First-principles data

compound	symmetry	case	method	result
tetragonal MoMgPbSrO6	#82	-	CHGNet 0.3.0 (machine-learned potential)	volume per atom 13.0 A^3/atom
CuZnS2	P3m1	(11-20) surface, 7.3 Å film	DFT-PBE	vacuum work function 5.99 eV